{"formula": "HfTi3O8", "sg": "P2, monoclinic", "case": "(001) biaxial strain, ε = +3%", "xc": "GFN1-xTB (tight binding)", "directionally averaged hole effective mass (harmonic mean) [m_e]": 1.208, "energy relative to the unstrained structure [meV atom⁻¹]": 9.756, "avg. in-plane stress (+ = tension) [GPa]": 5.066}
{"formula": "YLiS2O8", "sg": "Amm2, orthorhombic", "case": "pressurized to 15 GPa", "xc": "PET-OMat-S+D3(BJ) (machine-learned potential)", "atomic volume [Å³/atom]": 10.2}